At the CCSD(T)//PBE0-D3(BJ) level, the gas-phase reaction Cu(triaz) → Cu + triaz (triaz: 1,3-diisopropyltriazenido) (remark: not checked against measurements; the program warned about an electronic state) shows a bond dissociation enthalpy (BDE) at 298 K of 288.6 kJ/mol. At the r2SCAN level, Au on Ge's site in rutile GeO2 (space group P42/mnm) (remark: this charge state isn't settled) shows a dNN(Au–O) at q = +1 of 1.96 angstrom, an Au displacement from the ideal lattice site, charge state +1 of 0.00 angstrom, a dNN(Au–O) at q = 0 of 1.98 angstrom, an Au displacement from the ideal lattice site, charge state 0 of 0.00 angstrom, a dNN(Au–O) at q = -1 of 2.06 angstrom and an Au displacement from the ideal lattice site, charge state -1 of 0.00 angstrom. At the scalar-relativistic r2SCAN level, an isolated Tc⁰–Re⁰ atom pair (lowest electronic state found, the interaction energy over the bare nuclei's repulsion) (remark: not checked against measurements; r2SCAN's free Tc atom has a configuration that isn't the lowest in CCSD(T); lacks spin-orbit coupling, which matters here) shows a screening function of the repulsive pair potential at 1.1 Å of 0.00313, a screening function of the repulsive pair potential at 1.2 Å of 0.00201, a screening function of the repulsive pair potential at 1.3 Å of 0.00124, a screening function of the repulsive pair potential at 1.4 Å of 0.000719, a screening function of the repulsive pair potential at 1.5 Å of 0.000373 and a screening function of the repulsive pair potential at 1.6 Å of 0.000149. At the LAK on r2SCAN geometries level, a Zn atom (bonded to 4 O; to 5 O without the defect; 2.03 Å from the defect) at an O vacancy (charge +2; the missing O was bonded to 1 In and 3 Zn; nearest metals Zn at 2.0 Å, Zn at 2.1 Å, Zn at 2.5 Å, In at 2.8 Å and In at 2.9 Å) in indium zinc oxide (amorphous, 1 In per 2 Zn) (remark: such values missed their lab check; a learned potential made the glass; includes a lasting rearrangement of the glass) shows an electric quadrupole interaction constant C_Q(⁶⁷Zn) of -17.9 MHz. At the r2SCAN level, IrAl (CsCl prototype), Σ3 (112)[1-10] symmetric tilt grain boundary, W on Ir site (substituting on the most open Ir site, one solute atom per 0.88 nm²) (remark: not checked against measurements) shows a segregation energy E_seg (zero: solute substituting in bulk IrAl, negative: bound) of -0.13 eV. At the HISS level, the point defect Ru_In in bixbyite diindium trioxide (space group Ia-3) (on the In site with 6 O neighbours at a mean 2.18 Å, net spin 3 μB at charge +2 and 2 μB at charge +1) shows a mass-weighted atomic displacement between the relaxed +2 and +1 charge states of 1.56 amu^½ Å and a largest single-atom relaxation between charge states +2 and +1 of 0.10 angstrom. According to RPBE//r2SCAN+rVV10, the reaction O(surface) + Br2(g) → 2 Br(surface) + 1/2 O2(g) on initially bare bixbyite-type Y₂O₃(111) after O → 2 Br exchange at 4.6 O sites per nm² (1.94 nm² cell) (remark: not checked against measurements; a rebuilt layer, which a real surface needn't reach) has a mean differential reaction energy over the range from zero to this coverage of -0.14 eV. According to HSE06 on r2SCAN geometries, boron monoarsenide (BAs) (space group F-43m) (under a constant hydrostatic tension of 2 GPa, in tension along [100], other stresses relaxed, stress and strain counted from the hydrostatic state) (remark: not checked against measurements) has an ideal strength in tension, estimated at the strain where the r2SCAN stress peaks of 53.1 GPa.